Computed values

Task: estimate the HISS result for YNpSb2 (space group P4/mmm).
Answer: net magnetic moment μ 0.99 μB per atom

Q: What does mBEEF give for cadmium incorporated on the indium sublattice in Ba5InSi2 (space group Fmmm) (site fraction 1/4) (remark: doubtful: it includes the strain energy of another functional's geometry)?
A: The substitution energy E_sub is 0.47 eV.

Q: What does DFT (PBEsol) give for the KNa2Sb(110) surface (space group Fm-3m) (8.2 Å thin film)?
A: The avg. NN distance rNN is 3.206 angstrom, the distance between the top and bottom atomic planes of the slab is 5.762 angstrom and the minimum interatomic distance is 3.105 angstrom.

Q: What does HSE06+D3(BJ) give for a sheet of Hf2ZrSnS8 (space group C2/m) (number of layers: 3)?
A: The conduction band minimum below the vacuum level is 5.44 eV.

Q: What does DFT (r2SCAN) give for the Nb2GaN(10-10) surface (space group P63/mmc) (10.8 Å thin film) (remark: doubtful: it includes the strain energy of another functional's geometry)?
A: The surface energy per unit area is 2.41 J/m^2.

Task: estimate the MACE-MPA-0 (machine-learned potential) result for Y2Fe3RuAs2P2 (space group C2).
Answer: atomic volume 15.2 Å^3/atom

Q: What does MS0 give for Sc4BiTe2Se (space group I4/mmm)?
A: The D(E) averaged from about 0.4 eV below to about 0.4 eV above EF is 0.594 states/eV per atom.

Q: What does DFT (r2SCAN) give for MgAu4CuAl2 (space group R-3m) (remark: doubtful)?
A: The D(E) averaged from about 0.4 eV below to about 0.4 eV above EF is 0.243 states/eV per atom.